LiGdO$_2$ (lithium gadolinium oxide) (P2$_1$/c); DFT (r2SCAN); hole effective mass at 18° from the a* axis 1.8 mₑ; effective hole mass parallel to b 2.7 mₑ; hole eff. mass (18° from c) 22 mₑ
InCrWO$_6$ (indium chromium tungsten oxide) (P-31c); r2SCAN+U; in-plane (ab) hole effective mass 7.1 mₑ; m*$_h$,∥c 27 mₑ
NaLiCeCl6 (P-31c); r2SCAN+rVV10; in-plane (ab) hole effective mass 16 mₑ; m*$_h$,∥c 3.8 mₑ
Na3Fe5O9 (C2/c); r2SCAN+U; m$_h$ at 6° to [100] 8.9 mₑ; effective hole mass parallel to b 11 mₑ; effective hole mass along a direction tilted 6° from the normal to the a–b plane 19 mₑ
Li$_3$AuO$_2$ (lithium gold oxide) (P4$_2$/mnm); DFT (r2SCAN); in-plane (ab) hole effective mass 3.1 mₑ; m*$_h$,∥c 3.2 mₑ
ZnNiO(AsO4) (Pnma); r2SCAN+U; hole effective mass along the a axis 1.3 mₑ; m*$_h$,∥c 1.5 mₑ; effective hole mass parallel to b 1.6 mₑ
PdGeO$_4$ (C2/m); r2SCAN+rVV10; effective hole mass along a direction tilted 5° from the normal to the a–b plane 1.3 mₑ; m$_h$ at 5° to [100] 3.3 mₑ; effective hole mass parallel to b 4.8 mₑ
SrGaPuO$_5$ (strontium gallium plutonium oxide) (C2/c); DFT (r2SCAN); hole eff. mass (3° from c) 2.0 mₑ; hole effective mass at 3° from the a* axis 3.7 mₑ
Na$_4$Er$_3$BiS$_8$ (sodium erbium bismuth sulfide) (R-3m); DFT (r2SCAN); in-plane (ab) hole effective mass 0.96 mₑ; m*$_h$,∥c 4.8 mₑ
CaAlH$_5$ (calcium aluminum hydride) (P2$_1$/c); DFT (r2SCAN); [10−1] hole mass 0.65 mₑ; hole effective mass at 21° from the a* axis 0.72 mₑ; effective hole mass parallel to b 1.8 mₑ
NaZn$_2$GaSe$_4$ (sodium zinc gallium selenide) (I-42m); r2SCAN+rVV10; in-plane (ab) hole effective mass 0.94 mₑ; m*$_h$,∥c 0.66 mₑ
AgSnGeO$_5$ (C2/c); DFT (r2SCAN); hole effective mass at 7° from the a* axis 3.0 mₑ; effective hole mass parallel to b 7.0 mₑ; hole eff. mass (7° from c) 22 mₑ